Computed values

Mn2K3S4 (C2/c) / r2SCAN+rVV10 / nearest neighbours (Mn–S): 2.33 Å / nearest neighbours (K–S): 3.09 Å
C24H28O11S2 (C2) / r2SCAN+rVV10 / nearest neighbours (C–H): 1.08 Å / nearest neighbours (C–O): 1.21 Å / nearest neighbours (C–C): 1.39 Å / nearest neighbours (O–S): 1.43 Å
Ce2PdPtP2 (P-6m2) / r²SCAN / nearest neighbours (Pd–P): 2.43 Å / nearest neighbours (Pt–P): 2.43 Å / nearest neighbours (Ce–P): 3.14 Å
Ir7Ce2 (R-3m) / r²SCAN / nearest neighbours (Ir–Ir): 2.63 Å / nearest neighbours (Ce–Ir): 3.01 Å